Calculated properties

nickel rhodium arsenide NiRh₃As₂ [Ibam, no. 72]
functional: DFT (r2SCAN)
average Bader charge of Ni: 0.15 e
average Bader charge of Rh: -0.09 e
average Bader charge of As: 0.06 e

potassium neptunium plutonium sulfide K₃NpPu₃S₈ [R3̄m, no. 166]
functional: r²SCAN+rVV10
average Bader charge of K: 0.82 e
average Bader charge of Np: 2.02 e
average Bader charge of Pu: 1.83 e
average Bader charge of S: -1.25 e

YAu₄Ga intermetallic [P2/m, no. 10]
functional: DFT (r2SCAN)
average Bader charge of Y: 1.83 e
average Bader charge of Au: -0.63 e
average Bader charge of Ga: 0.71 e

zirconium titanium telluride Zr₂TiTe₄ [C2/m, no. 12]
functional: r²SCAN+rVV10
average Bader charge of Zr: 1.54 e
average Bader charge of Ti: 1.29 e
average Bader charge of Te: -1.09 e

Hf2CuSi2 [C2/m]
functional: DFT (r2SCAN)
average Bader charge of Hf: 1.42 e
average Bader charge of Cu: -0.69 e
average Bader charge of Si: -1.08 e

AlBa₂Te₃O₁₂ [R3̄m, no. 166]
functional: DFT (r2SCAN)
average Bader charge of Ba: 1.70 e
average Bader charge of Al: 2.60 e
average Bader charge of Te: 3.25 e
average Bader charge of O: -1.31 e

titanium palladium telluride Ti₂Pd₉Te [P4/mmm, no. 123]
functional: DFT (r2SCAN)
average Bader charge of Ti: 1.60 e
average Bader charge of Pd: -0.37 e
average Bader charge of Te: 0.14 e

Sr2CoPdO5 [Cmc21]
functional: r²SCAN+U
average Bader charge of Sr: 1.59 e
average Bader charge of Co: 1.29 e
average Bader charge of Pd: 1.35 e
average Bader charge of O: -1.16 e